Calculated properties

[r²SCAN] α-Al₂O₃, Alᵢ, overall spin moment 1 μB when the defect charge is 0, 0 μB when it is -1, metastable arrangement when it is -1 (remark: the carrier changes its orbital on the way; from an extrapolated curve; such barriers missed their lab check, and real ones can be far lower): Marcus capture barrier (electron capture at charge 0) = 0.20 eV
[HSE] bixbyite In₂O₃, Ca(In), 6-fold O-coordinated In site, mean distance 2.18 Å, total magnetic moment 1 μB for q = 0 and 0 μB for q = -1 (remark: the same atoms are lower as another defect; from an extrapolated curve; such barriers missed their lab check, and real ones can be far lower): Marcus capture barrier (electron capture at charge 0) = 0.21 eV
[HISS] zinc-blende GaP, Hᵢ, overall spin moment 0 μB when the defect charge is +1, 1 μB when it is 0, metastable arrangement when it is +1 (remark: one charge is never the lowest (negative U); such barriers missed their lab check, and real ones can be far lower): Marcus capture barrier (electron capture at charge +1) = 0.26 eV, classical capture barrier from the configuration-coordinate curves (hole capture at charge 0) = 1.28 eV, Marcus capture barrier (hole capture at charge 0) = 0.54 eV
[HISS] wurtzite GaN (P63mc), Mg on Ga's site next to a vacancy of Ga, net spin 2 μB at charge 0 and 3 μB at charge -1, in a metastable form at charge 0 (remark: may be a broken-symmetry spin state; the spin is unsure; the carrier changes its orbital on the way; such barriers missed their lab check, and real ones can be far lower): Marcus capture barrier (hole capture at charge -1) = 0.32 eV
[DD-r2SCAN] 4H-CSi, nearest-neighbor V(Si)–Ti(Si) pair, Si(h) and Si(k) sites, total magnetization 2 μ_B (q = -2) and 1 μ_B (q = -3) (remark: such barriers missed their lab check, and real ones can be far lower): Marcus capture barrier (electron capture at charge -2) = 0.06 eV
[HSE] rutile GeO₂ (P4₂/mnm), N(O), overall spin moment 1 μB when the defect charge is +4, 0 μB when it is +3, metastable arrangement when it is +3 (remark: it has rearranged away from the named sites; the same atoms are lower as another defect; one charge is never the lowest (negative U); such barriers missed their lab check, and real ones can be far lower): Marcus capture barrier (electron capture at charge +4) = 0.35 eV, classical capture barrier from the configuration-coordinate curves (hole capture at charge +3) = 0.17 eV, Marcus capture barrier (hole capture at charge +3) = 0.17 eV
[r²SCAN] diamond cubic Si (Fd3̄m), nearest-neighbor Sn(Si)–In(Si) pair, spin state with total moment 1 μB for defect charge 0 and 0 μB for defect charge -1 (remark: the pair isn't bound at some charges; such barriers missed their lab check, and real ones can be far lower): Marcus capture barrier (electron capture at charge 0) = 0.62 eV, Marcus capture barrier (hole capture at charge -1) = 0.05 eV
[r²SCAN] ordered Hf₀.₅Zr₀.₅O₂ (Pc), nearest-neighbor Hᵢ–C(O) pair, on the O sublattice with 2 Hf and 1 Zr neighbours, average bond length 2.11 Å, total magnetization 1 μB for q = 0 and 0 μB for q = -1, in a metastable structure at q = -1 (remark: one charge is never the lowest (negative U); the host also self-traps holes; such barriers missed their lab check, and real ones can be far lower): Marcus capture barrier (hole capture at charge -1) = 0.26 eV